At the optB86b-vdW level, bilayer GaS, parallel, AbbA/AbbA stacking (out-of-plane pressure of 1 GPa, stacking labeled bottom to top, anions in uppercase) (remark: not checked against measurements) shows an enthalpy (energy) relative to the AbbA BccB stacking of 106.51 meV per unit cell and a distance from the top atomic plane of the lower layer to the bottom atomic plane of the upper layer of 3.549 angstrom.